Hg2GeO4 (Fddd), (010) surface, ending in 2 O over Hg, from the bulk band edges
functional: r2SCAN
ionization energy: 7.33 eV

Zr3Si (P42/n), (001)-oriented surface, top layer Zr (out of ZrSi), then Si (out of ZrSi), Zr, Zr, Zr, Zr, ZrSi, ZrSi and Zr
functional: r2SCAN
specific surface energy: 1.84 J/m2

dolomite-type MgSn(BO3)2, (01-12)-oriented surface, top layer a half-occupied layer of B2O2, then 2 O
functional: r2SCAN
perpendicular relaxation of the outermost boron atoms away from the slab's central plane: -0.55 Å
perpendicular relaxation of the outermost oxygen atoms away from the slab's central plane: -0.16 Å

α-FeP4 (P21/c), (131)-oriented surface, top layer 7 P, then 5 P
functional: r2SCAN
calculated band gap at the surface: 0.00 eV

monoclinic TbO(OH), (10-1)-oriented surface, top layer H, then O
functional: r2SCAN
perpendicular relaxation of the outermost hydrogen atoms away from the slab's central plane: 0.07 Å

As2SO6 (P21212), Ge on As's site
functional: r²SCAN+rVV10 with HSE06 band edges
ZPL position for electron capture by a center of charge 0: 3.99 eV
lattice reorganization energy λ (e⁻ capture, initial q = 0): 1.52 eV
⟨ħω⟩ (e⁻ capture, initial q = 0): 70 meV
classical electron capture barrier for charge state 0: 1.00 eV
emission peak energy for radiative electron capture in charge state 0: 2.47 eV
300 K emission peak width (FWHM) for capture of a CBM electron by the 0 charge state: 0.82 eV

Al2CS (I-42d), aluminum vacancy defect
functional: r²SCAN with HSE06 band edges
remark: further charges may be stable
number of unpaired electrons in the +3 charge state: 0.00
number of unpaired electrons in the +2 charge state: 1
number of unpaired electrons in the +1 charge state: 0.00
number of unpaired electrons in the -1 charge state: 2

In2O(PO4) (P-1), substitutional carbon on the oxygen site, site 2i at 0.21 0.18 0.71
functional: r²SCAN with HSE06 band edges
transition level ε(-1/-2) measured from the VBM: 2.34 eV
transition level ε(-1/-2) measured down from the CBM: 1.00 eV